formula & symmetry & theory & DOS within ~0.4 eV of E$_{F}$ [states/eV per atom] & electron spin polarization in an energy window around E$_{F}$ [%] & largest local spin magnetic moment μ$_{spin}$ [μ_B] \\
\hline
Ge$_{2}$Ni$_{2}$PdTi & P4mm, no. 99 & optB88-vdW & 0.931 & -0.56 & 0.030 \\